{"compound": "CuAgSiSe3", "space_group": "P2_1", "method": "GGA-PBEsol", "polycrystalline longitudinal sound velocity [km s⁻¹]": 4.173, "aggregate shear-wave velocity VS [km s⁻¹]": 1.998, "θD^el [K]": 238.6}
{"compound": "TaMo3CN", "space_group": "Cm", "method": "GGA-PBEsol", "polycrystalline longitudinal sound velocity [km s⁻¹]": 6.258, "aggregate shear-wave velocity VS [km s⁻¹]": 3.080, "θD^el [K]": 445.5}
{"compound": "Mo6AgNi", "space_group": "Pm-3", "method": "HSE", "polycrystalline longitudinal sound velocity [km s⁻¹]": 6.007, "aggregate shear-wave velocity VS [km s⁻¹]": 2.979, "θD^el [K]": 404.6}
{"compound": "ZrRuSe", "space_group": "F-43m", "method": "PET-OMat-S (machine-learned potential)", "polycrystalline longitudinal sound velocity [km s⁻¹]": 5.584, "aggregate shear-wave velocity VS [km s⁻¹]": 3.102, "θD^el [K]": 386.2}
{"compound": "SnCSi3", "space_group": "Cm", "method": "GGA-PBEsol", "polycrystalline longitudinal sound velocity [km s⁻¹]": 6.518, "aggregate shear-wave velocity VS [km s⁻¹]": 3.652, "θD^el [K]": 464.2}
{"compound": "In3GaAlAs2Sb3", "space_group": "Cm", "method": "GGA-PBEsol", "polycrystalline longitudinal sound velocity [km s⁻¹]": 3.997, "aggregate shear-wave velocity VS [km s⁻¹]": 2.209, "θD^el [K]": 237.2}
{"compound": "MgCuIn", "space_group": "F-43m", "method": "PET-OMat-S (machine-learned potential)", "polycrystalline longitudinal sound velocity [km s⁻¹]": 3.883, "aggregate shear-wave velocity VS [km s⁻¹]": 1.808, "θD^el [K]": 221.3}
{"compound": "Li2Ga2Se3S", "space_group": "C2", "method": "GGA-PBEsol", "polycrystalline longitudinal sound velocity [km s⁻¹]": 4.043, "aggregate shear-wave velocity VS [km s⁻¹]": 2.143, "θD^el [K]": 254.1}
{"compound": "Mo6PtCu", "space_group": "Pm-3", "method": "EAM (force field)", "polycrystalline longitudinal sound velocity [km s⁻¹]": 5.706, "aggregate shear-wave velocity VS [km s⁻¹]": 3.014, "θD^el [K]": 400.4}
{"compound": "MgTiRuIr", "space_group": "F-43m", "method": "PET-MAD-S 1.6 (machine-learned potential)", "polycrystalline longitudinal sound velocity [km s⁻¹]": 5.286, "aggregate shear-wave velocity VS [km s⁻¹]": 2.932, "θD^el [K]": 398.9}
{"compound": "CaSrAgGa", "space_group": "F-43m", "method": "PET-OMAD-S (machine-learned potential)", "polycrystalline longitudinal sound velocity [km s⁻¹]": 3.367, "aggregate shear-wave velocity VS [km s⁻¹]": 1.767, "θD^el [K]": 198.2}
{"compound": "Mn2FeIn", "space_group": "P4/mmm", "method": "r²SCAN", "remark": "doubtful: it relaxed to a cell whose proportions differ from the given one's by over 8%", "polycrystalline longitudinal sound velocity [km s⁻¹]": 4.499, "aggregate shear-wave velocity VS [km s⁻¹]": 2.675, "θD^el [K]": 351.6}